DFT results

formula & case & theory & remark & result \\
\hline
O vacancy near the interface of amorphous Al$_{2}$O$_{3}$ on the (001) surface of bixbyite In$_{2}$O$_{3}$ & 4.0 Å into the amorphous Al2O3 from interface 1, at a site bonded to 3 Al & HSE06 & one site in one model & net spin moment of the cell at charge 0 0.00 μ_B; shortest Al···Al separation across the vacancy, charge state 0 2.79 angstrom \\
CO adlayer on the Al/Ru-terminated RuAl(110) surface & 1.01 nm² cell & RPBE//rev-vdW-DF2 & not checked against measurements & mean adsorption energy (per adsorbate, negative for favorable adsorption) at a surface density of 1.0 nm⁻² -1.89 eV; mean adsorption energy (per adsorbate, negative for favorable adsorption) at a surface density of 3.9 nm⁻² -1.91 eV; mean adsorption energy (per adsorbate, negative for favorable adsorption) at a surface density of 5.9 nm⁻² -1.89 eV; mean adsorption energy (per adsorbate, negative for favorable adsorption) at a surface density of 7.9 nm⁻² -1.82 eV; mean adsorption energy (per adsorbate, negative for favorable adsorption) at a surface density of 8.9 nm⁻² -1.66 eV; mean adsorption energy (per adsorbate, negative for favorable adsorption) at a surface density of 9.9 nm⁻² -1.52 eV \\
rutile (titania) & Pd dopant on a Ti site, charge -2, spin 1, about D2h symmetry, nucleus: Ti with 6 O at 1.86 to 2.01 Å, 2.93 Å from the atom with the most spin, mean of 2 alike & r2SCAN on HSE06 geometries & hardly checked against measurements for such a metal; much of the isotropic part may be the PAW potential's error; the orbital term is left out, and may be large; in a test radical the isotropic part was over 25% off the all-electron value & isotropic hyperfine parameter a for ⁴⁷Ti 0.72 MHz \\
baddeleyite (zirconium dioxide) & Ge dopant on a Zr site paired with a C dopant on an O site, charge -1, spin 1/2, on the O site with 4 Zr at a mean 2.21 Å, about C1 symmetry, nucleus: C with 1 Ge at 1.91 Å and 3 Zr at 2.32 to 2.50 Å, part of the defect and with the most spin & PBEsol on HSE06 geometries & this charge is never the stable one & ¹³C isotropic hyperfine parameter a$_{iso}$ 45.5 MHz; ¹³C anisotropic hyperfine parameter b (A∥ = a + 2b) 55.8 MHz; Voronoi spin population of the atom 0.672 electrons \\
aluminum nitride & O dopant on a N site, net spin 1 μB at charge 0 and 0 μB at charge -1 & r2SCAN + one-dimensional multiphonon theory with HSE06 coupling & one charge is never the lowest (negative U); one vibration describes it poorly; such values missed their lab check badly, and real capture can be far faster & direct non-radiative multiphonon capture cross-section for electrons at 300 K, defect initially in charge state 0 3.4e-18 cm² \\
bare C54-TiSi2(001) & C atom (bonded to 2 H, O and C; one of 4 alike) of intact adsorbed Si(OEt)4, coverage 0.64 per nm² & r2SCAN on r2SCAN+rVV10 geometries & the thin slab distorts; the surface is metastable, as it has a lower form & ground-state QTAIM charge of C 0.53 e; Bader charge of C with the core hole (hole charge included) -0.59 e; screening electrons gained by the adsorbate with the core hole (Bader count, which overstates charge transfer) 0.48; CLS_max − CLS_min for C 1s over like atoms (initial state) 0.36 eV \\
α-cristobalite SiO$_{2}$(101) with a single-silanol surface concentration of 4.9 × 10¹⁴ cm⁻² & reaction O-Ti(OMe)3* + H2O → O-Ti(OH)(OMe)2* + MeOH (co-reactant's ligand exchange; following O-H* + Ti(OMe)4 → O-Ti(OMe)3* + MeOH; the grafted Ti is bonded to one O and one OH of the surface), 1.63 nm² cell & RPBE//r2SCAN+rVV10 & not checked against measurements & binding energy of the reactant to the surface (negative if bound) -0.29 eV; energy of reaction ΔE$_{r}$ (reactants and products both separated) -0.18 eV; energy of the separated products relative to the separated reactants for the best site identified 0.07 eV; energy of reaction with all products still adsorbed, relative to the isolated reactants -0.25 eV; energy of desorption of the volatile reaction product 0.07 eV \\
product complex of the gas-phase ligand exchange Rh(hfac)(CO)2 + BH3 → RhH(CO)2 + BH2OC(CF3)(CHC(CF3)(O)) & singlet; hfac: hexafluoroacetylacetonate & ωB97X-D3(BJ) & - & Rh–O distance (bond broken in the reaction) 2.91 angstrom; MBO of the Rh–O bond that breaks in the reaction 0.09; B–H distance (bond broken in the reaction) 4.99 angstrom; MBO of the B–H bond that breaks in the reaction 0.00; r(Rh–H) for the bond made in the reaction 1.57 angstrom; Mayer bond order (MBO) of the Rh–H bond created during the reaction 0.85 \\